Calculated properties

crystal  symmetry  theory  remark  energy of mixing from GaO and AlO in the Imm2 structure [meV/atom]
AlGaO2  Cc, No. 9  B3LYP  doubtful: it includes the strain energy of another functional's geometry  -62.19